Calculated properties

gas-phase reaction CuCp2 + H2O → CuCp(OH) + CpH by r2SCAN-D4//PBE0-D3(BJ) (remark: not checked against measurements) => reaction enthalpy at 298 K 61.8 kJ/mol
magnesium monoxide (MgO) (space group Fm-3m, No. 225), aluminum substituting for magnesium (AlMg), q = +1, defect density 1×10²⁰ cm⁻³, without phonon-carrier scattering by PBEsol (partly with r2SCAN force constants) + T-matrix and Boltzmann transport (remark: the same calculation in r2SCAN missed its lab check on dopants that give free carriers; the defect's scattering is probably a little low) => reduction of the lattice thermal conductivity at 300 K 8.4 %, added thermal resistivity at 300 K 1.7 m K/kW
SiO2 (amorphous, 1.4 free OH/nm²), one impact of a neutral 15 eV Ar atom, incident along the normal, aimed at a point 0.1 Å from the highest Si atom, on a line that passes 1.28 Å from O at the top and 1.96 Å from H 0.1 Å above the top, slab at 0 K, at the moment of the greatest force on the projectile by PBEsol on r2SCAN geometries (remark: not checked against measurements; one trajectory, not a mean; a learned potential made the glass) => potential energy (relative to the slab at rest and the projectile far away) 7.04 eV
IGZO (ZnInGaO4) (space group R3m, No. 160), hafnium substituting for gallium (HfGa), ordered host, defect charge +1, carrier scattering of phonons omitted, direction-averaged by r2SCAN + T-matrix and Boltzmann transport (remark: this method missed its lab check on dopants that give free carriers; the defect's scattering is probably a little low; the real, disordered material conducts heat much less well) => threshold defect concentration (lowering the lattice thermal conductivity at 300 K by 10%) 5.8e+19 cm⁻³